Simulation summary

Q: What does RPBE on r2SCAN geometries give for V migration by the vacancy mechanism in Ta2N (P-31m) (on Ta's site, paired with a vacancy of Ta, rich limits set by the pure elements or spontaneous vacancies, ignoring other compounds) (remark: the same calculation in r2SCAN missed its lab check; diffusion in real samples may be far faster)?
A: The activation energy of diffusion with equilibrium vacancies, Ta-rich is 5.47 eV and the activation energy of diffusion with equilibrium vacancies, N-rich is 4.29 eV.

Q: What does r2SCAN give for interstitial Ta in cubic Sc2O3 (Ia-3)?
A: The net atomic charge of Ta from Bader analysis, defect charge state -1 is 0.81 e.

Q: What does r2SCAN+rVV10 give for BN (P63/mmc) (layered hexagonal polymorph, sheared along [2-1-10] on (0001) planes, other stresses relaxed) (remark: this method missed its lab check)?
A: The ideal shear strength τ_max (first peak of true stress vs. strain) is 0.41 GPa and the ideal-strength-to-shear-modulus ratio is 0.066.

Task: estimate the RPBE on r2SCAN geometries result for niobium diffusing by the vacancy mechanism in Ni2Al3 (P-3m1) (substituting for Al, as a complex with a vacant Al site) (remark: the same calculation in r2SCAN missed its lab check; a structure wasn't relaxed in its final electronic state; an upper bound).
Answer: Q at fixed vacancy concentration 0.50 eV

Task: estimate the HISS result for nitrogen-site phosphorus (PN) in wurtzite AlN (total magnetization (μB): 1 for q = +3, 0 for q = +2) (remark: the same atoms are lower as another defect; such values missed their lab check).
Answer: luminescence band width at 0 K for capture of an electron by the defect with charge +3 0.61 eV

Task: estimate the r2SCAN result for carbon trapped by the silicon vacancy in VSi2 (P6222) (remark: not checked against measurements).
Answer: base-10 logarithm of the number of vacancies per host atom needed to bind half of the carbon atoms at 100 °C -25.3, base-10 logarithm of the number of vacancies per host atom needed to bind half of the carbon atoms at 400 °C -14.7 and base-10 logarithm of the number of vacancies per host atom needed to bind half of the carbon atoms at 800 °C -9.8

Task: estimate the r2SCAN with HSE06 band edges result for iron in an interstitial position (Fe_i) in cubic CeO2 (remark: a lower state may be missing; a further charge may be stable).
Answer: lowest charge state that is stable 0.00 e

Task: estimate the r2SCAN result for an O atom (bonded to 4 Zn; 2.60 Å from the defect) at interstitial H (charge -1; as H on metal; nearest metals Zn at 1.7 Å, Ga at 1.9 Å, Zn at 2.1 Å, Ga at 2.4 Å and Zn at 2.9 Å) in amorphous In-Ga-Zn oxide (In:Ga:Zn = 1:3:6) (remark: not checked against measurements; a learned potential made the glass; usually not the lowest form at this charge; without the cell's charged background, about 0.2 eV higher per unit of positive charge; with the core hole its sign may differ).
Answer: O 1s binding energy shift in the initial-state approximation, relative to the O mean in the pristine film 0.00 eV and change in the atom's initial-state O 1s binding energy on introducing the defect -0.17 eV

Q: What does optB88-vdW//rev-vdW-DF2 give for the reaction Ir(MeCp)(cod)* → Ir(cod)* + (MeCp)* on Ir(211) precovered with 5.5 H per nm² (1.82 nm² cell, cod: 1,5-cyclooctadiene) (remark: the same calculation in rev-vdW-DF2 missed its lab check on clean surfaces' barriers; it binds differently on the clean surface)?
A: The change in transition-state energy from the clean surface, with both energies relative to the gas is 0.87 eV.

Task: estimate the PBEsol on HSE06 geometries result for a defect pair of gallium-site lithium and gallium-site beryllium (LiGa–BeGa) in β-Ga2O3 (charge -2, spin 1/2, on the Ga site with 4 O at a mean 1.84 Å and the Ga site with 6 O at a mean 2.00 Å, about C1 symmetry, nucleus: O with 3 Ga at 1.86 to 1.95 Å, 2.67 Å from the atom with the most spin).
Answer: ¹⁷O isotropic hyperfine coupling constant -10.4 MHz, anisotropic ¹⁷O hyperfine coupling constant b (A∥ = a + 2b) -16.7 MHz, ¹⁷O NQCC 4.43 MHz and integrated spin magnetization in the atom's Voronoi volume 0.102 electrons

Task: estimate the r2SCAN ΔSCF result for an O atom (neighbours In at 2.08 Å (which has 4 O), In at 2.11 Å (5 O), In at 2.17 Å (6 O)) in amorphous In2O3 (defect-free, quenched sample 7) (remark: not checked against measurements; a learned potential made the glass).
Answer: core-electron binding energy shift ΔCEBE of O 1s from the O mean in the defect-free film -0.25 eV

Task: estimate the r2SCAN result for a Si dangling bond (backed by three N) with added F near the interface of Si3N4 on the polar faces of GaN (1.0 Å into the amorphous Si3N4 from interface 2, the N face, (000-1), of GaN against Si3N4) (remark: one site in one model; the site was built around H, so may be tight; a lower structure may be missing; not checked against measurements).
Answer: passivation reaction energy E_r (products minus reactants) using F2 molecules as the reference, with the Fermi level halfway between the GaN band edges -4.73 eV and energy of passivation by HF with release of 1/2 H2 (exothermic if negative), Fermi level at mid-gap of GaN -1.92 eV

Task: estimate the r2SCAN result for Ti diffusion along the Σ13 (31-40)[0001] symmetric tilt grain boundary in hcp Ru (remark: this method missed its lab check; may depend on the cell's width).
Answer: change in diffusion activation energy from bulk to boundary (direction of lowest activation energy) -1.93 eV and ΔQ + E_seg for the direction of lowest activation energy, with ΔQ = Q_gb − Q_bulk -2.74 eV

Task: estimate the HSE06 result for amorphous tin zinc oxide (Sn:Zn = 1:2 in atomic ratio) with interstitial hydrogen (remark: a learned potential made the glass; the activation energy is too high, to judge by measurements on In-Ga-Zn oxides).
Answer: standard deviation over samples of the barrier to long-range migration out of the deepest site, charge state +1 0.10 eV

Q: What does r2SCAN give for substitutional W (Si site) at the (101) twin boundary of NiSi in the MnP structure (0.99 solute atoms/nm²) (remark: not checked against measurements; a lower structure may exist)?
A: The segregation energy from the same sort of site in bulk NiSi (negative if bound) at the most stable site is -1.39 eV.

Task: estimate the r2SCAN-D4/SMD//B3LYP-D4 result for aqueous-phase Si–O bond scission by H3PO4 + H3O⁺ in the SiO2 model cluster Si(OSiH3)(OH)2-OH (+3 explicit H2O, [etchant] = 1 mol/L, preassociated, alternative path 2 (not the lowest), associative) (remark: this method missed its lab check).
Answer: Gibbs free energy barrier at 25 °C (largest rise from the reactants or any preceding minimum) 65.5 kJ mol⁻¹

Task: estimate the HSE06 result for oxygen-site phosphorus (PO) in MgAl2O4 spinel.
Answer: closest phosphorus–aluminum distance, charge state -1 2.22 Å and Δr(P) from the lattice site, q = -1 0.38 Å

Task: estimate the r2SCAN result for an O atom (bonded to 2 In and 1 Zn; to 2 In and 2 Zn without the defect; 3.23 Å from the defect) at an O vacancy holding one H (charge +1; as H on metal; the missing O was bonded to 2 In and 2 Zn; nearest metals Zn at 1.5 Å, In at 2.2 Å, In at 2.3 Å, Zn at 2.3 Å and Zn at 3.4 Å) in amorphous oxide with a metal composition of In:Ga:Zn = 3:1:1 (remark: such values missed their lab check; a learned potential made the glass; the sign means little, as η is near 1).
Answer: ¹⁷O C_Q -3.96 MHz and η_Q 0.96

Q: What does r2SCAN give for S-on-Mo substitution at the tetragonal-MoSi2(110)/α-quartz-SiO2(0001) coincidence interface, O-terminated on the SiO2 side (minimum-energy site, areal solute density 1/1.59 nm⁻², commensurate 9:7 surface cells, θ = 19°, ε(SiO2) = 4.4%, 4%) (remark: an idealized interface, with no sites tried inside the SiO2; the partner has distorted)?
A: The shortest S–Si interatomic distance involving the solute is 2.42 Å, the shortest S–Mo interatomic distance involving the solute is 2.53 Å, the shortest S–O interatomic distance involving the solute is 3.04 Å, the Bader charge of the S solute is -0.82 e and the V_Vor(S solute) is 17.2 Å³.

Task: estimate the DD-RSH-CAM result for germanium-site silicon (SiGe) in Ge4Se3S (P-1) (ordered alloy, Wyckoff position 2i with 1 S and 2 Se neighbors at an average distance of 2.53 Å).
Answer: closest silicon–sulfur distance, charge state 0 2.29 Å and Δr(Si) from the lattice site, q = 0 0.09 Å

Task: estimate the ωB97M-V/SMD//B3LYP-D4 result for the aqueous cleavage of the Si-Ge bond of Si(OH)2-Ge on an edge of a ten-atom cage cut from silicon and capped with H, as on a (100) face, with Si elsewhere (a cluster model of SiGe) by HF (3 added explicit waters, c(etchant) = 1 mol/L, along the associative path) (remark: this method missed its lab check; ωB97M-V's barriers for Ge and SiGe are far above those from measured etch rates).
Answer: gas-phase electronic component of the free-energy barrier at 25 °C -1.0 kJ mol⁻¹, continuum solvation correction ΔΔG_solv to the free-energy barrier at 25 °C -6.8 kJ mol⁻¹, ΔZPE‡ at 25 °C 7.2 kJ mol⁻¹, thermal enthalpy contribution to the Gibbs free energy of activation at 25 °C -0.2 kJ mol⁻¹ and entropy term (-TΔS) of the free energy barrier at 25 °C 53.2 kJ mol⁻¹

Task: estimate the r2SCAN result for an O atom (bonded to 4 Zn; 3.52 Å from the defect) at interstitial H (charge -1; as a hydroxyl; nearest metals Zn at 2.2 Å, Zn at 2.3 Å, Zn at 2.4 Å, Zn at 2.4 Å and Zn at 2.5 Å) in amorphous In-Zn oxide (In:Zn = 1:5) (remark: not checked against measurements; a learned potential made the glass; metals trap two of the electrons, and in HSE06 such forms are almost never as stable as charge +1; includes a lasting rearrangement of the glass; without the cell's charged background, about 0.2 eV higher per unit of positive charge; with the core hole its sign may differ).
Answer: O 1s binding energy shift in the initial-state approximation, relative to the O mean in the pristine film -0.18 eV and change in the atom's initial-state O 1s binding energy on introducing the defect -0.11 eV

Task: estimate the LC-ωPBE-D3(BJ)/SMD//B3LYP-D4 result for the breaking of the Si-O bond in a cluster model of SiO2, SiF3-OSiH3, on reaction with F⁻ in the aqueous phase (no further explicit waters, etchant at 1 mol/L, associative path) (remark: this method missed its lab check; the vibrations don't confirm a saddle; with so few waters the separated reactants lie too high, so the etchant seems too reactive).
Answer: Gibbs free energy of the first transition state (Si-F bond formation) relative to the separated reactants at 25 °C 22.0 kJ mol⁻¹

Task: estimate the r2SCAN on HSE06 geometries result for Nb on Al's site in α-Al2O3 (R-3c) (charge -1, spin 3/2, about C3 symmetry, nucleus: O with 3 Al at 1.81 to 1.98 Å and 1 Nb at 2.16 Å, 2.16 Å from the atom with the most spin, mean of 3 alike) (remark: in a test radical the isotropic part was over 25% off the all-electron value).
Answer: ¹⁷O isotropic hyperfine coupling constant -3.85 MHz and anisotropic ¹⁷O hyperfine coupling constant b (A∥ = a + 2b) 1.19 MHz

Q: What does collision-limit rate theory on PBE0-D3(BJ)//ωB97X-D3(BJ) give for the ligand-exchange pathway from TiH2Cl2 + BH3 to TiH3Cl + BH2Cl in the gas phase (remark: not checked against measurements; no saddle was found, and the real rate may be far lower; the pair may be trapped as a complex)?
A: The log10 rate constant (upper bound, cm3 molecule-1 s-1, 100 °C, high-P limit) is -23.9, the log10 rate constant (upper bound, cm3 molecule-1 s-1, 200 °C, high-P limit) is -20.7, the log10 rate constant (upper bound, cm3 molecule-1 s-1, 300 °C, high-P limit) is -18.6 and the log10 rate constant (upper bound, cm3 molecule-1 s-1, 400 °C, high-P limit) is -17.1.

Task: estimate the LAK on r2SCAN geometries result for Zn2SnO4 (P4122) with 12.5% Ge substitution for Zn (3.1×10²¹ cm⁻³) (ordered neutral dopants, site CN = 4 (O neighbors), undoped-host lattice (r2SCAN), site sym. 2, w/o SOC) (remark: not checked against measurements; another form is close in energy, and other methods may prefer it; the conduction band edge is ill-defined).
Answer: change in energy on doping of the lowest level arising from the conduction band edge splitting -1.298 eV, spectral weight of the lowest level of the split conduction band edge 57 %, dopant-induced shift of the second-lowest CBM sublevel 1.061 eV and spectral weight of the second-lowest level of the split conduction band edge 39 %

Q: What does r2SCAN+rVV10//rev-vdW-DF2 give for SiHI2 adsorbed on Co/Si-terminated CoSi(100) precovered with 0.6 iPr-dad per nm² (1.56 nm² cell, iPr-dad: 1,4-diisopropyl-1,4-diazabutadiene) (remark: the same calculation in rev-vdW-DF2 missed its lab check on clean surfaces; an adsorbed state may be short-lived; the slab's lower magnetic state isn't used)?
A: The formation energy relative to HI(g), SiH4(g) and H2(g) is -4.09 eV.

Q: What does HSE06-D3(BJ)//r2SCAN+rVV10 give for the etch reaction CrF3(s) + H(Me2amd)(g) → CrF2(Me2amd)(g) + HF(g) (Me2amd = N,N'-dimethylacetamidinate) of periodic bulk crystal of CrF3 (R-3c) (remark: only r2SCAN+rVV10 has a lab check's verdict)?
A: The energy change of the overall reaction per etched atom is 3.04 eV.

Task: estimate the HSE06 result for a defect pair of hafnium-site indium and oxygen-site carbon (InHf–CO) in m-HfO2 (charge 0, spin 1/2, on the O site with 3 Hf at a mean 2.08 Å, about C1 symmetry, nucleus: O with 2 Hf at 1.98 to 2.05 Å and 1 In at 2.16 Å, 2.78 Å from the atom with the most spin).
Answer: p-orbital spin population in the atom's PAW sphere 0.011 electrons

Task: estimate the optB88-vdW//rev-vdW-DF2 result for CH2CH2OH adsorbed on ethylbenzene-precovered Mo(110) (1.7 PhEt/nm²) (1.75 nm² cell, PhEt: ethylbenzene) (remark: the same calculation in rev-vdW-DF2 missed its lab check on clean surfaces; the search may have missed a lower arrangement of the layer; the clean surface was searched harder than the layer; the clean surface's cell may differ in width).
Answer: adsorption energy penalty vs. the clean surface (positive = weaker binding) 0.24 eV

Task: estimate the r2SCAN result for a Zn atom (bonded to 4 O; 3.44 Å from the defect) at an O vacancy with one H 2.6 Å away (charge -1; as H on metal; the missing O was bonded to 4 Zn; the metals nearest to the vacant site are Zn at 1.5 Å, Zn at 1.6 Å, Zn at 1.8 Å, Zn at 2.1 Å and Zn at 3.5 Å) in amorphous Ga-Zn oxide (Ga:Zn = 1:2) (remark: not checked against measurements; a learned potential made the glass; metals trap two of the electrons, and in HSE06 such forms are almost never as stable as charge +1; without the cell's charged background, about 0.2 eV higher per unit of positive charge; with the core hole its sign may differ).
Answer: Zn 1s binding energy shift in the initial-state approximation, relative to the Zn mean in the pristine film 0.16 eV and change in the atom's initial-state Zn 1s binding energy on introducing the defect -0.10 eV

Q: What does harmonic transition-state theory on r2SCAN+rVV10//rev-vdW-DF2 give for the loss of one O atom from adsorbed OC(O)CHC(O)O to the Pt(111) surface, leaving OC(O)CHCO* and O* (remark: the same calculation in rev-vdW-DF2 missed its lab check on barriers)?
A: The lg(k_fwd/s⁻¹) at 200 °C is 1.2, the lg(k_fwd/s⁻¹) at 300 °C is 3.3, the lg(k_fwd/s⁻¹) at 400 °C is 4.8 and the log10 of the reverse rate constant in s⁻¹ at 300 °C, per site at unit coverages is 3.0.